Compound & Space group & Method & Result \\
\hline
Ba2Rh2Sn & C2/c & DFT-r2SCAN & real part ε1 of the complex permittivity for 633 nm light -0.03; imaginary part of the dielectric constant at a wavelength of 633 nm 19 \\
Mg3Pd4Ga2 & P-3m1 & DFT-r2SCAN & average QTAIM atomic volume of Mg 5.7 Å^3; average QTAIM atomic volume of Pd 22.6 Å^3; average QTAIM atomic volume of Ga 15.7 Å^3 \\
Mn6Fe2Co & P21/m & DFT-r2SCAN & largest local spin moment inside an integration sphere 3.57 μ_B \\
NbNi9Ge2 & P4/mmm & DFT-r2SCAN & density of states at the Fermi level 0.33 per eV per atom \\